Computed values

| Compound | Space group | Functional | Mean Bader charge on iron atoms [e] | Mean Bader charge on iridium atoms [e] | Mean Bader charge on oxygen atoms [e] |
|---|---|---|---|---|---|
| FeIrO₅ | P1̄, No. 2 | r2SCAN+U | 1.97 | 2.45 | -0.88 |